Calculations on monoclinic Ge2WSe7 (P2) with r2SCAN+rVV10 yield a magnetization M of 0.00 μB per atom.

Calculations on Cr2Sn (P4/nmm) with r2SCAN+rVV10 yield a magnetization M of 0.00 μB per atom.